DFT results

Formula & Space group & System & Functional & Result & measured \\
\hline
Na3Cu3SeS2 & Cmcm & - & r2SCAN+rVV10 & magnetic moment 0.0 μB/atom & - \\
Rh2O3(II)-type Cr$_2$O$_3$ & - & double counting: following, bands: r2scan, kelvin: 600, wavelength: 633 & r2SCAN+DMFT at 600 K with no U on the anions, paramagnetic, at long wavelengths & long-wave refractive index by DMFT 2.55 & Cr2O3 (R-3c): refractive index 2.551 (at 589 nm, 298 K) \\
Rb4RuF6 & R-3c & - & r2SCAN meta-GGA & formation energy -2.5 eV/atom & - \\
rock-salt ZnS & Fm-3m & - & HSE06 hybrid DFT & formation energy -0.7 eV/atom & ZnS (zincblende, F-43m): formation enthalpy -205 kJ/mol, or -1.06 eV/atom (298 K) \\
MgNiTe & F$\bar{4}$3m, cubic & - & r2SCAN meta-GGA & magnetic moment 0.0 μB/atom & - \\
Mg$_3$TeSe$_2$ & Cc, monoclinic & - & r2SCAN+rVV10 & density 3.51 g/cm³; energy above competing phases 27 meV/atom; cohesive energy 3.52 eV/atom & - \\
Ti4Fe3Co & Im-3m & - & r2SCAN meta-GGA & density 6.64 g/cm³; energy above competing phases 9 meV/atom; cohesive energy 4.95 eV/atom; states at Fermi level 0.48 per eV per atom & - \\
Ca2AuO3 & C2/m & - & r2SCAN+rVV10 & volume 14 Å³/atom & - \\
ZrTi$_5$N$_6$ & C2/m, monoclinic & (131) surface plane & r2SCAN meta-GGA & work function 2.6 eV & - \\
Fe$_4$O$_3$F$_5$ & Cmcm, orthorhombic & - & r2SCAN+U & density 4.50 g/cm³; energy above competing phases 38 meV/atom & - \\
Al2TiSn3Ta2O16 & P2 & - & HSE06 hybrid DFT & calculated band gap 4.1 eV & - \\
Na$_2$CdGeO$_4$ & Pmn2$_1$, orthorhombic & - & HSE06 hybrid DFT & calculated band gap 3.7 eV & - \\
NbO(PO$_4$) & Pna2$_1$, orthorhombic & - & r2SCAN meta-GGA & bulk modulus 81 GPa & - \\
Tl$_2$Ni$_2$O$_7$ & Imma, orthorhombic & - & r2SCAN's bands fitted to HSE06's (with spin-orbit coupling) & band gap of the bands used, in HSE06 with spin-orbit coupling 1.99 eV & - \\
ScAl(BO$_3$)$_2$ & R$\bar{3}$, rhombohedral & temperature: 300, grain: 20, mass of: Al, mass: 45.0 & Boltzmann equation in the hybrid HSE06, with Al's mass set to 45 & mean lattice thermal conductivity in grains of 20 nm at 300 K by the Boltzmann equation in HSE06, with one element's mass changed 7.37 W/(m K) & - \\
RhMoO$_4$ & Cmmm, orthorhombic & - & r2SCAN+U & formation energy -1.6 eV/atom & - \\
orthorhombic Mo$_2$C & - & (111) surface plane & DFT-LDA & surface energy 3.1 J/m2 & - \\
Ta2O5 & C2/m & - & HSE06 hybrid DFT & magnetic moment 0.0 μB/atom & - \\
Ta$_5$Sb$_4$ & I4/m, tetragonal & (110) surface plane & r2SCAN meta-GGA & work function 4.0 eV & - \\
LaGd4Y3O8Te2F4 & Amm2 & - & HSE06 hybrid DFT & calculated least direct gap 2.55 eV & - \\
BiAs & Pnma, orthorhombic & - & r2SCAN+rVV10 & density 8.59 g/cm³; cohesive energy 2.81 eV/atom; states at Fermi level 0.013 per eV per atom & - \\
AgNbSe3 & Pnma & - & r2SCAN+rVV10 & formation energy -0.6 eV/atom & - \\
Cu$_2$In$_3$Ge & P$\bar{4}$m2, tetragonal & - & r2SCAN meta-GGA & spin polarisation of the current, negative for the minority spin 0.00 %; lowest plasma frequency of any direction 6.41 eV; highest plasma frequency of any direction 7.05 eV; resistivity times mean free path 11.6 10⁻¹⁶ Ω m²; resistivity times mean free path, along the best axis 11.1 10⁻¹⁶ Ω m²; resistivity times mean free path, along the worst axis 12.7 10⁻¹⁶ Ω m² & - \\
Ag$_4$CuI$_5$ & I$\bar{4}$, tetragonal & - & r2SCAN+rVV10 & magnetic moment 0.0 μB/atom & - \\